DFT results

1. CdPb$_4$S$_5$ in Immm: DFT-LDA elastic-constant Debye temperature T$_D$ 236.2 K
2. rock-salt BaTe in Fm$\bar{3}$m: PET-OMAD-S+D3(BJ) (machine-learned potential) direction-averaged lattice contribution to the thermal conductivity at 300 K 9.007 W m⁻¹ K⁻¹, average κ$_L$ at 300 K (isotopically pure) 9.191 W m⁻¹ K⁻¹
3. chalcopyrite ZnGeP$_2$ in I$\bar{4}$2d: GGA-PBEsol formation enthalpy -0.21 eV/atom; vs lab value: formation enthalpy = -96.7 kJ/mol
4. SrIn$_3$ in R$\bar{3}$m: BEEF-vdW (remark: doubtful: it relaxed to a cell whose proportions differ from the given one's by over 8%) calculated band gap 0.00 eV